Calculated properties

OH-terminated amorphous SiO2 (4.1 OH nm⁻²), band of the symmetric C-H stretch of CH3 bonded to Si (2 modes per cell) at the reacting site after the step O-H* + SiMe3(NMe2) → O-SiMe2(NMe2)* + CH4, 1.5 nm² per periodic cell; r2SCAN+rVV10 (remark: not checked against measurements; one small patch, and a learned potential made the glass; noisy force constants; the product may have lower forms); infrared intensity I⊥ (per cell, field perpendicular to the surface plane) 2.2 km/mol
melt-quenched amorphous InGaZnO4 (quench rate 3 K/ps), O atom (bonded to 1 In and 2 Ga; 3.32 Å from the defect) at interstitial H (charge -1; as a hydroxyl; nearest metals Ga at 2.4 Å, Ga at 2.5 Å, Zn at 2.5 Å, Ga at 2.8 Å and In at 2.8 Å); r2SCAN (remark: such values missed their lab check; a learned potential made the glass; the structure isn't a minimum in HSE06; metals trap two of the electrons, and in HSE06 such forms are almost never as stable as charge +1; includes a lasting rearrangement of the glass); nuclear quadrupole coupling constant C_Q of ¹⁷O 5.08 MHz; ηQ 0.43